Q: What does LAK with a full core hole on r2SCAN geometries give for an O atom (neighbours Ga at 1.82 Å (which has 4 O), Zn at 1.95 Å (4 O), Ga at 1.96 Å (3 O); 3.04 Å from the defect) at an O vacancy (charge 0; the missing O was bonded to 1 In and 2 Ga; nearest metals Ga at 1.5 Å, In at 1.7 Å, Ga at 2.5 Å, Zn at 3.3 Å and In at 3.4 Å) in amorphous InGaZnO4 of low density (5.53 g/cm³) (1 eV broadening, energy scale calibrated to ZnO's measured peak) (remark: such values missed their lab check; a learned potential made the glass)?
A: The rising-edge energy at 0.25 Mb in the O K-edge absorption spectrum is 532.00 eV, the O K-edge XAS centroid (528–548 eV) is 538.84 eV, the position of the 1st of 3 absorption peaks at the O K edge is 535.6 eV, the O K-edge photoabsorption peak location (no. 2 of 3) is 540.7 eV and the O K-edge XANES peak position (peak 3 of 3) is 545.3 eV.

Task: estimate the binary-encounter-Bethe (BEB) theory on G0W0 levels//ωB97X-D3(BJ) result for gaseous GeCl2(SMe2) (name: dichloro(dimethyl sulfide)germanium) (remark: not checked against measurements).
Answer: ⟨σ<sub>ion</sub> v⟩ for Maxwellian electrons at kT_e = 2 eV 7e-16 m³/s, ⟨σ<sub>ion</sub> v⟩ for Maxwellian electrons at kT_e = 3 eV 5.4e-15 m³/s, ⟨σ<sub>ion</sub> v⟩ for Maxwellian electrons at kT_e = 5 eV 3.3e-14 m³/s and ⟨σ<sub>ion</sub> v⟩ for Maxwellian electrons at kT_e = 10 eV 1.6e-13 m³/s

Q: What does BEEF-vdW on rev-vdW-DF2 geometries give for an ordered monolayer of the thiol C12H10S (R-SH → RS* + ½ H2, R = biphenyl-4-yl) on bare Co(0001) (3.17 molecules per nm², 1 per cell) (remark: this kind of calculation missed its lab check; such changes were mostly too negative)?
A: The work function change upon coating is -1.21 eV.

Task: estimate the RPBE//rev-vdW-DF2 result for the reaction I2* → 2 I* on Si-terminated MnP-type RhSi(011) (axes b < a < c) precovered with 17.7 F per nm² (cell cross-section 1.58 nm^2) (remark: the surface itself rearranges; the layer rearranges into a lower form than its reference; may include a further rebuilding of the surface; only an estimate, as no saddle converged).
Answer: transition-state energy relative to the gas-phase reactant 5.26 eV

Q: What does HSE06-D3(BJ)//r2SCAN+rVV10 give for the reaction C2H5* + H* → C2H6(g) (recombinative desorption) at the two atoms of one dimer (Ga-C2H5 and As-H) on otherwise clean GaAs(001)-c(4×4)α (the dimer is the middle one of its block, 1.28 nm² cell) (remark: r2SCAN+rVV10 missed its lab check on barriers; the surface rearranged as it relaxed)?
A: The E<sub>act</sub> is 1.51 eV and the ΔE‡_rev (adsorbed products) is 1.96 eV.

Task: estimate the PBEsol on r2SCAN geometries result for Ni diffusing by the vacancy mechanism in cubic cobalt disilicide (Fm-3m) (Ni substituting for Si together with an Si vacancy as the initial state, whose lowest-energy solute-vacancy complex places Ni on an Co site) (remark: the same calculation in r2SCAN missed its lab check; an upper bound; a lower path may be missing).
Answer: activation energy of diffusion at a fixed vacancy concentration 1.37 eV

Task: estimate the spin-polarized r2SCAN+rVV10 on geometries relaxed without spin result for (0001)-oriented wurtzite AlN between short-circuited oxygen-terminated IrO<sub>2</sub>(101) electrodes (8 cation planes thick, rutile IrO2 strained to fit the film, single domain, polarized from bottom to top, with one N vacancy in the outermost layer at the top interface, one per 50 Å², neutral cell) (remark: not checked against measurements; an electrode reconstructed).
Answer: uncorrected E<sub>form</sub> per vacancy with μ set by N<sub>2</sub> at 0 K 3.77 eV

Q: What does HSE06 ΔSCF on r2SCAN+rVV10 geometries give for a Cl atom (bonded to Ta; Cl-Ta 2.44 Å) of intact adsorbed TaCl5 on bare, unpassivated (0001) surface of the α polymorph of Al<sub>2</sub>O<sub>3</sub> (θ = 0.73 nm⁻²) (remark: not checked against measurements)?
A: The Cl 2p3/2 core-level shift vs. the mean of the 5 Cl atoms bonded to Ta in gas-phase TaCl<sub>5</sub> is -3.13 eV.

Task: estimate the HSE06 ΔSCF on r2SCAN+rVV10 geometries result for a surface Ga atom (bonded to 3 As, and to N of the adsorbate; 0.6 Å below the adsorbate-free surface's top heavy atom) beside intact adsorbed aniline on bare, unpassivated (110) In<sub>0.5</sub>Ga<sub>0.5</sub>As (θ = 0.69 nm⁻²) (remark: its lab check passed, but had no case like this; the alloy is an ordered stand-in; its calibration, in a metal, may not carry over).
Answer: Ga 2p3/2 binding energy (referenced to the vacuum level of the adsorbate-free surface, calibrated to one measured line) 1121.90 eV

Q: What does HSE06 on r2SCAN geometries give for a Zn atom (bonded to 4 O at 1.87 to 2.20 Å) in amorphous In-Zn oxide (In:Zn = 5:1) (defect-free, quenched sample 6) (remark: such values missed their lab check; a learned potential made the glass)?
A: The zinc-67 quadrupolar coupling C_Q is 39.7 MHz.

Q: What does ωB97M-V/SMD//B3LYP-D4 give for the second intermediate in the cleavage of the Si–O bond of the SiO<sub>2</sub> cluster model SiF<sub>3</sub>-OSi(OH)<sub>3</sub> by OH⁻ in aqueous solution (6 further explicit waters, etchant at 1 mol/L, associative path; at this point: adduct)?
A: The Si-O WBO (bond to leaving group) is 0.68, the partial charge on the central Si from IAO population analysis is 1.99 e and the IAO charge on the leaving O is -1.03 e.

Q: What does r2SCAN ΔSCF give for a B<sub>Mg</sub>-Va<sub>O</sub> pair in periclase (magnesium oxide) (charge +3, atom: O with 1 B at 1.41 Å and 4 Mg at 2.18 to 2.26 Å, 1.4 Å from the defect) (remark: such values missed their lab check)?
A: The O 1s core-level binding energy shift from the defect-free crystal is 3.15 eV, the initial-state component of the oxygen 1s XPS chemical shift, referenced to the defect-free host is 3.05 eV and the ΔE<sub>B</sub>(O 1s) due to final-state effects (vs. the pristine host) is 0.10 eV.

Q: What does PBEsol on r2SCAN geometries give for Mn diffusing by the vacancy mechanism in trigonal Ni<sub>2</sub>Al<sub>3</sub> (P-3m1) (substitutional on the Ni site, paired with V_Ni) (remark: not checked against measurements; the whole cell distorts, so it may depend on the cell's size; activation energies built on it missed their lab check)?
A: The barrier to migration parallel to the (001) plane is 2.44 eV, the upper bound on the migration barrier for three-dimensional diffusion is 2.69 eV and the highest transition-state energy among the impurity hops, referenced to the ground-state impurity–vacancy complex is 1.84 eV.

Q: What does HSE give for N on O's site near the interface of amorphous Al2O3 on amorphous InGaZn4O7 (6.4 Å into the amorphous InGaZn4O7 from interface 1, at a site bonded to 1 Ga + 1 In + 2 Zn, Fermi level at the VBM of amorphous InGaZn4O7, against N2 molecules and O2 molecules) (remark: one site in one model; includes a wider rearrangement of the stack; not converged with the cell's size; not checked against measurements)?
A: The formation energy for a defect charge of +4 is -1.26 eV and the formation energy for a defect charge of +3 is -0.07 eV.

Task: estimate the PBEsol on r2SCAN+rVV10 geometries result for perovskite-phase SrTiO<sub>3</sub> with Ca occupying 1 of the Sr sites and Hf occupying 1 of the Ti sites in 8 formula units (P1, one SQS, σ<sub>ij</sub> = 0, pseudocubic frame with a ≤ b ≤ c) (remark: not checked against measurements).
Answer: average BEC of O along a -3.07 e, average Z*<sub>bb</sub>(O) -3.10 e and average c-axis Born charge of oxygen -3.02 e

Q: What does DD-r2SCAN give for B on Si's site next to Ga on Si's site in diamond cubic Si (Fd-3m) (net spin 0 μB at charge 0 and 1 μB at charge -1) (remark: the spin is unsure; such values missed their lab check)?
A: The energy of the effective phonon mode at charge 0, 1D configuration coordinate for the 0/-1 transition is 11 meV, the E(q = -1, R<sub>eq</sub> of q = 0) − E(q = -1, R<sub>eq</sub> of q = -1) is 0.37 eV, the dimensionless Huang–Rhys coupling constant S for the defect relaxing in charge state -1 from its charge 0 geometry is 21, the energy of the effective phonon mode at charge -1, 1D configuration coordinate for the 0/-1 transition is 18 meV and the emission FWHM at 0 K for electron capture in charge state 0 is 0.16 eV.

Task: estimate the DD-r2SCAN result for a W<sub>Hf</sub>-Va<sub>O</sub> pair in monoclinic hafnium oxide (P2<sub>1</sub>/c) (on a 3-coordinated O (⟨O–Hf⟩ = 2.08 Å), M = 2 μB (q = +2) and 1 μB (q = +1), metastable structure at q = +2, +1).
Answer: double donor level (2+/+) above E<sub>v</sub> 3.85 eV and double donor level (2+/+) below E<sub>c</sub> 2.73 eV

Q: What does r²SCAN give for Cu-doped ZnTe (F-43m, 5.6×10²⁰ cm⁻³, 3.12% of Zn sites substituted) (ordered neutral dopants, r2SCAN+rVV10 lattice parameters of the pristine host, spin-orbit coupling neglected) (remark: not checked against measurements)?
A: The Fermi energy below the valence band edge for jellium doping of the pure host to the same hole density is 0.160 eV.

Task: estimate the HSE06 on r2SCAN geometries result for a Zn atom (bonded to 3 O; to 4 O without the defect; 3.70 Å from the defect) at an O vacancy (charge 0; the missing O was bonded to 2 Ga and 1 Zn; nearest metals Ga at 1.5 Å, Ga at 1.6 Å, Zn at 2.4 Å, Ga at 3.3 Å and Zn at 3.5 Å) in amorphous mixed oxide of indium, gallium and zinc in the atomic proportions 1:3:6 (remark: such values missed their lab check; a learned potential made the glass).
Answer: zinc-67 quadrupolar coupling C_Q 54.5 MHz

Q: What does ωB97M-V/SMD//B3LYP-D4 give for the Ge-Ge bond oxidation of GeH<sub>2</sub>(OH)-GeH<sub>3</sub> (germanium cluster model) by H<sub>2</sub>O<sub>2</sub> with NH<sub>3</sub> in aqueous solution (+3 explicit H2O, [preassociated etchant] = 1 M, one-step oxidation) (remark: this method missed its lab check; ωB97M-V's barriers for Ge and SiGe are far above those from measured etch rates)?
A: The overall free-energy barrier ΔG‡ (25 °C, largest climb from the reactants or any earlier minimum) is 114.0 kJ mol⁻¹ and the decadic logarithm of the Eyring–Polanyi rate per bond in s⁻¹ at 25 °C with the pre-formed etchant complex at 1 mol dm⁻³ is -7.2.

Q: What does B2GP-PLYP-D3(BJ)//ωB97X-D3(BJ) give for the gas-phase dissociative ionization e⁻ + NiMe2(cod) → NiMe2 + cod⁺ + 2 e⁻ (cod: 1,5-cyclooctadiene) (remark: not checked against measurements; a ground state's spin is unsure)?
A: The 0 K thermochemical limit for the reaction is 10.93 eV.

Task: estimate the HSE06 on r2SCAN geometries result for an O atom (bonded to 2 In and 3 Zn at 1.91 to 2.43 Å) in amorphous ternary oxide containing indium and zinc in a mole ratio of 1 to 1 (quenched sample no. 5, free of defects) (remark: such values missed their lab check; a learned potential made the glass; the sign means little, as η is near 1).
Answer: oxygen-17 quadrupolar coupling C_Q 1.64 MHz

Q: What does RPBE//rev-vdW-DF2 give for the reaction AlH3(N(CH3)3)* → AlH2(N(CH3)3)* + H* on Al/Sc-terminated Al3Sc(111) precovered with 2.5 (MeCp) per nm² (cell cross-section 2.03 nm^2) (remark: the surface itself rearranges; may include a further rebuilding of the surface)?
A: The transition-state energy relative to the gas-phase reactant is 0.98 eV.

Q: What does GGA-PBEsol give for randomly placed Cr atoms on W sites in W (Im-3m) (6.0 per 100 lattice sites)?
A: The typical Cr–Cr nearest-neighbor distance is 3.18 Å, the typical nearest-neighbor distance from Cr to W is 2.66 Å and the typical W–W nearest-neighbor distance is 2.69 Å.

Task: estimate the harmonic transition-state theory on rev-vdW-DF2 result for the reaction Al(CH3)2Cl* → Al(CH3)2* + Cl* on Al-terminated RuAl(100) precovered with 3.1 (Cp) per nm² (1.61 nm² cell) (remark: this method missed its lab check on clean surfaces' barriers; the barrier may be far too high, as the top wasn't joined to the reactant; any barrier to entering the layer is left out; no saddle, as the path falls straight to the products; may be too fast, as any rise to the separated fragments isn't counted).
Answer: common logarithm of the reaction probability per surface collision from the gas phase at 300 °C, layer blocking not included -5.9

Q: What does binary-encounter-Bethe (BEB) theory on G0W0 levels//ωB97X-D3(BJ) give for gaseous BH2(NMe3) (name: dihydrido(trimethylamine)boron) (remark: this method missed its lab check)?
A: The maximum total electron-impact ionization cross section is 14.9 Å².

Task: estimate the GGA-PBEsol result for the band of the O-H stretch of weakly hydrogen-bonded OH bonded to Si (mixed with the O-H stretch of hydrogen-bonded OH bonded to Si; one mode per cell) at the reacting site before the step O-H* + O-Si(nPr)Cl2* → (O)2Si(nPr)Cl* + HCl (earlier: Si(nPr)Cl3 binds at O-H and loses Cl as HCl) on OH-terminated amorphous SiO<sub>2</sub> (4.1 OH nm⁻²) (supercell cross-section 1.5 nm²) (remark: such values missed their lab check in r2SCAN+rVV10; one small patch, and a learned potential made the glass).
Answer: harmonic frequency 3540 1/cm

Task: estimate the r²SCAN result for ZnO, layered hexagonal, buckling suppressed by constraint, Be dopant on 8.33% of cation sites (epitaxially strained to the (0001) plane of the wurtzite phase at +1% biaxial strain, single Zn<sub>44</sub>Be<sub>4</sub>O<sub>48</sub> SQS) (remark: the same calculation in HSE06 missed its lab check).
Answer: calculated energy band gap (counting any defect levels) 1.63 eV

Task: estimate the ωB97M-V//ωB97X-D3(BJ) result for the gas-phase OA reaction Rh(acac)(cod) + CH<sub>3</sub>CH<sub>2</sub>I ⟶ Rh(C<sub>2</sub>H<sub>5</sub>)I(acac)(cod) (acac: acetylacetonate, cod: 1,5-cyclooctadiene) (remark: this method missed its lab check on transition metals' reaction enthalpies).
Answer: Δ<sub>r</sub>H(298 K) 3.6 kJ mol⁻¹, Gibbs free energy of reaction at 100 °C and 1 bar 73.5 kJ mol⁻¹, Gibbs free energy of reaction at 200 °C and 1 bar 92.5 kJ mol⁻¹, Gibbs free energy of reaction at 300 °C and 1 bar 111.4 kJ mol⁻¹ and Gibbs free energy of reaction at 400 °C and 1 bar 130.2 kJ mol⁻¹

Task: estimate the RPBE on r2SCAN+rVV10 geometries result for a shorted metal-ferroelectric-metal structure of Pca2_1 HfO<sub>2</sub>(001) with Mo(110) as top and bottom electrodes (8 cation planes thick, bcc Mo strained to fit the film, abrupt single-domain model, polarization counted from cubic fluorite, with 1 O removed for each outermost cation at its top interface, polarized toward the top interface) (remark: not checked against measurements; an energy is sensitive to the k-mesh; includes any change in the interface's reconstruction).
Answer: ΔE vs. stoichiometric interface (ref. O<sub>2</sub>, 0 K, no correction) 4.05 eV per O removed

Q: What does rev-vdW-DF2 give for an ordered monolayer of the amine C6H7N (R-NH2 → RNH2*, R = phenyl) on bare (111)-oriented rhodium surface (4.6 molecules/nm², 2 per cell) (remark: not checked against measurements)?
A: The work function Φ of the uncoated substrate is 5.46 eV.

Q: What does HSE give for a Va<sub>O</sub>-H<sub>i</sub> pair in ordered Hf<sub>0.5</sub>Zr<sub>0.5</sub>O<sub>2</sub> (Pc) (O site, 2 Hf + 1 Zr neighbours at a mean 2.11 Å, net moment 1 μB at charge +2 and 0 μB at charge +1, metastable form at charge +1) (remark: one charge is never the lowest (negative U); the pair isn't bound at some charges; such barriers missed their lab check, and real ones can be far lower)?
A: The height of the crossing point above the initial-state minimum in the configuration coordinate diagram, electron capture at q = +2 is 0.16 eV and the Marcus barrier height for electron trapping at the defect with charge +2 is 0.10 eV.